BCl_ads → B_ads + Cl_ads on the (110) surface of tungsten by r2SCAN+rVV10//rev-vdW-DF2 (remark: not checked against measurements) => surface reaction energy ΔE, each adsorbate in its own cell -0.76 eV
a-Al<sub>2</sub>O<sub>3</sub> with a surface OH coverage of 7.2 per nm², reaction C4H11O3Si* + H* → C4H10 + H2O3Si* at a full inhibitor layer of butyltrihydroxysilane (bound by Si(nBu)(OH)3 + OH* → SiC4H11O3* + H2O; 3.6 per nm²), 1.11 nm² cell by transition-state theory on optB88-vdW//r2SCAN+rVV10 (remark: r2SCAN+rVV10 missed its lab check on layers' densities and losses; a higher saddle may lie on the way; one patch of a glass that a learned potential made; the slab has a lower form) => log10 of the net rate per site in s⁻¹ at 150 °C, for this reaction in the absence of competing ones -9.4, log10 of the net rate per site in s⁻¹ at 250 °C, for this reaction in the absence of competing ones -5.2, log10 of the net rate per site in s⁻¹ at 350 °C, for this reaction in the absence of competing ones -2.3, log10 of the net rate per site in s⁻¹ at 450 °C, for this reaction in the absence of competing ones -0.2
low-density a-InGaZnO<sub>4</sub> (5.53 g/cm³) with interstitial Cl, at a site where it rests at charge -1 as a chloride ion, with Cl bonded to Zn at 2.32 Å, Fermi level at the conduction band minimum, against ½Cl2 by HISS (remark: a learned potential made the glass; not checked against measurements; one site in one model) => energy required to form the defect in charge state -1 -1.59 eV
β-trisilicon tetranitride, B–vacancy complex (B<sub>Si</sub>–V<sub>N</sub>), charge +2, on the N site with 3 Si at 1.73 Å by r2SCAN meta-GGA => N Bader charge (mean of 2 atoms, 3.3 Å from defect centre) -2.30 e, Si Bader charge (mean of 2 atoms, 3.4 Å from defect centre) 3.08 e, N Bader charge (mean of 2 atoms, 3.8 Å from defect centre) -2.30 e, Bader charge on a single N atom at 3.9 Å from the defect centre -2.29 e
gaseous HfCl3(Me-amd), name: trichloro(N,N'-dimethylacetamidinato)hafnium by ωB97X-D3(BJ) => charge on the Hf atom from Hirshfeld population analysis (HPA) 0.65 e, algebraically smallest Hirshfeld charge of an individual chlorine atom -0.24 e, most positive chlorine Hirshfeld atomic charge -0.21 e, Hirshfeld charge on the N,N'-dimethylacetamidinato ligand 0.02 e
monoclinic HfO2 (P21/c), interstitial Ta, charge +2, spin 1/2, about C1 symmetry, nucleus: Hf with 7 O at 2.05 to 2.25 Å, 3.83 Å from the atom with the most spin by DD-PBE0 on HSE06 geometries => net unpaired spin inside the atomic Voronoi polyhedron 0.002 electrons
SiO2 (P3121), α-quartz structure, in compression along [2-1-10], other stresses relaxed by r2SCAN meta-GGA => ρv² of the softest acoustic phonon as q → 0 (compressive strain ε = 16%) 19.3 GPa
Y adatom on Al-terminated D019 Al3Y(10-11), ideal cut, lowest-energy termination by r2SCAN + transition-state theory with r2SCAN vibrations (remark: this method missed its lab check on pure metals' adatoms; its lowest form is Y on Al's site plus Al adatom; a lower path may exist; uses lower magnetic states in which it wasn't relaxed; this ideal face wouldn't be stable in equilibrium) => log10 of the in-plane defect diffusivity perpendicular to [010] in cm²/s at 300 °C -13.7, log10 of the surface mass-transport diffusivity δD (cm³/s) at 100 °C across [010], stoichiometric crystal -46.5, log10 of the surface mass-transport diffusivity δD (cm³/s) at 300 °C across [010], stoichiometric crystal -33.1, log10 of the surface mass-transport diffusivity δD (cm³/s) at 400 °C across [010], stoichiometric crystal -29.4
water-solvated [MoOCl<sub>2</sub>(OH)(H<sub>2</sub>O)<sub>2</sub>] complex, distorted octahedral, doublet by ωB97M-V/SMD//B3LYP-D4 with no outer waters => intrinsic atomic orbital partial charge on molybdenum 1.60 e, mean IAO partial charge on the Cl ligands -0.51 e, q<sub>IAO</sub>(O<sub>oxo</sub>) -0.47 e, average H2O ligand charge (IAO) 0.16 e, IAO partial charge of the OH ligand -0.42 e, highest IAO charge on any H atom 0.449 e
clean p(2×2)-reconstructed Si(100) surface with buckled dimers, etch step CH3F(g) → CH3 (on 1 Si) + F (on 1 Si) (CH3F breaking its C-F bond), 1.18 nm² cell by r2SCAN+rVV10 => change in zero-point energy from the adsorbed state to the transition state -0.05 eV, ZPVE correction to the saddle-point energy relative to isolated reactants 0.00 eV, zero-point energy contribution to the adsorption energy prior to reaction 0.05 eV, zero-point vibrational energy correction to the reaction energy, separated reactants to product 0.00 eV
polar orthorhombic (Pca21) Hf0.5Zr0.5O2 with Co on 9.38% of the cation sites and compensating vacancies on 4.69% of the O sites, stress-free, one quasi-random Zr15Hf14Co3O61 cell by r2SCAN meta-GGA => direction-averaged clamped-strain static permittivity 24.9, clamped static relative permittivity along a (long axis) 20.5, static dielectric tensor component ε<sub>22</sub> at constant strain 25.3, clamped static relative permittivity along the polar axis c 28.9
Ge-doped antipolar o-ZrO<sub>2</sub> (Pbca) with Ge on 6.25% of cation sites and 1.56% of O sites vacant without charge compensation, stress-free, one quasi-random Zr30Ge2O63 cell by r2SCAN+rVV10 (remark: not checked against measurements) => energy difference from the polar Pca2_1 phase, E − E(Pca2_1) -4.6 meV per formula unit
bare NbN(100), recoil ejection of N from the surface, kick along the outward normal to the N atom, which has 5 N-Nb bonds to the surface and is outermost, 0.78 nm² cell at 0 K by RPBE on r2SCAN geometries (remark: not checked against measurements) => energy required to fully detach neutral N without re-optimisation of any atomic positions 6.89 eV
anatase titanium(IV) oxide, substitutional F on the O site, charge +1 by r2SCAN meta-GGA => Ti Bader charge (mean of 2 atoms, 2.1 Å from defect centre) 2.33 e, Bader charge on a single Ti atom at 2.2 Å from the defect centre 2.32 e, O Bader charge (mean of 2 atoms, 2.5 Å from defect centre) -1.17 e, Bader charge on a single O atom at 2.7 Å from the defect centre -1.16 e, O Bader charge (mean of 3 atoms, 2.8 Å from defect centre) -1.16 e, O Bader charge (mean of 2 atoms, 3.0 Å from defect centre) -1.16 e
amorphous indium zinc oxide (1:1 In:Zn) with one O replaced by F, at an O site originally bonded to In at 2.10 Å, In at 2.14 Å, In at 2.17 Å, In at 2.18 Å, Fermi level at the conduction band minimum, against ½F2 and ½O2 by r2SCAN meta-GGA (remark: a learned potential made the glass; not checked against measurements; one site in one model; in a larger cell the conduction band may take its electrons) => energy required to form the defect in charge state -1 1.48 eV
[Cr(SO<sub>4</sub>)(H<sub>2</sub>O)<sub>5</sub>]⁺ in aqueous solution, octahedral, quartet, ligand bound by 1 sulfuryl O; ligand, in any protonation state: sulfate by ωB97M-V/SMD//B3LYP-D4 with no outer waters => energy of the highest occupied molecular orbital -10.387 eV, LUMO energy (may be a diffuse state) -0.097 eV, solvation energy from a continuum solvent model -598.2 kJ/mol, dipole moment about the center of mass 31.38 D
atomic H on the stepped Mo(321) surface, 1.8 H atoms/nm², most stable site by rev-vdW-DF2 => maximum host-atom displacement 0.08 Å, energy cost of distorting the host lattice 0.05 eV
the reaction Ni(CH2CHCH2)Cp(g) + 2/3 Si3H8(g) → NiSi2(s) + 4 C2H2(g) + 11/3 H2(g) by RPBE//rev-vdW-DF2 (remark: this method missed its lab check, putting depositions too far uphill) => reaction energy without zero-point or thermal corrections 6.42 eV, reaction free energy at 200 °C with each gas at 1 bar 1.96 eV, reaction free energy at 300 °C with each gas at 1 bar 1.16 eV, reaction free energy at 400 °C with each gas at 1 bar 0.34 eV
w-AlN with 8.33% In on the cation sublattice, ordered as complete columns parallel to c, stress-free, Al44In4N48 cell, uniform polarization reversal through the layered hexagonal structure by DFT-LDA (remark: not checked against measurements) => energy barrier to polarisation reversal, ΔE<sub>b</sub> 255.7 meV per formula unit, energy offset of the reversed-polarization state from the starting state, without dopant migration 0.0 meV per formula unit, half of the polarisation reversal 2P_s along the c-axis 134.0 μC cm⁻²
the aqueous cleavage of the Si-N bond of Si(NH2)2F-NHSiH3 (a cluster model of silicon nitride) by water, 4 further explicit waters, in pure water, associative path by ωB97M-V/C-PCM//B3LYP-D4 (remark: this method missed its lab check; in ωB97M-V/SMD it lies below a neighboring minimum, so is no barrier from that side) => ΔG(separated reactants → TS2) at 25 °C (H transfer) 59.4 kJ/mol, ΔG‡ of TS3 (step with 2 H transfers) with respect to the separated reactants at 25 °C 57.0 kJ/mol, G<sub>rel</sub> (TS5, H transfer, 25 °C, zero at separated reactants) 34.2 kJ/mol
bare ruthenium(0001), (1,3-cyclohexadiene)(p-cymene)ruthenium adsorbed on a full inhibitor layer of butanethiol (bound by BuSH → C4H9S* + ½ H2; 5.7 per nm²), less one molecule per cell,, 1.57 nm² cell by optB88-vdW//r2SCAN+rVV10 (remark: not checked against measurements) => E<sub>ads</sub> of the molecule (negative = bound) -1.08 eV
lanthanum nickel dicarbide (No. 38), r2SCAN structure, axes a < b < c by HSE06 hybrid DFT => Sharvin conductance per unit area through the (001) plane 0.270 ×10¹⁵ S/m², Sharvin conductance per unit area through the (100) plane 0.547 ×10¹⁵ S/m², Sharvin conductance per unit area through the (010) plane 0.385 ×10¹⁵ S/m², Sharvin conductance per unit area through the (110) plane 0.481 ×10¹⁵ S/m², Sharvin conductance per unit area through the (101) plane 0.489 ×10¹⁵ S/m², Sharvin conductance per unit area through the (011) plane 0.343 ×10¹⁵ S/m²
supported Co_3 cluster on a single layer of WS<sub>2</sub>, unreacted with the surface by r2SCAN+rVV10 (remark: this method missed its lab check; rests on an intact structure that is metastable against reacting with the surface) => energy of the heaped or upright form less the flat-lying form 0.08 eV
aqueous-phase hydrolysis of the Al-O linkage by H<sub>3</sub>O⁺ in the Al(OH)F(H<sub>2</sub>O)-OAl(OH)<sub>2</sub>(H<sub>2</sub>O) cluster representing Al<sub>2</sub>O<sub>3</sub>, 3 further explicit waters, etchant at 1 mol/L, hydrolysis by ωB97M-V/SMD//B3LYP-D4 (remark: this method missed its lab check; includes the metal's uptake of water; the metal may hold too few waters; forms with a further bridge, which can be much lower, were left out) => E<sub>el</sub>(reactant complex) − E<sub>el</sub>(separated reactants) -142.2 kJ/mol, ΔE‡ for Al–O cleavage relative to separated reactants -88.3 kJ/mol, electronic energy ΔE of the product complex referenced to the free reactants -98.2 kJ/mol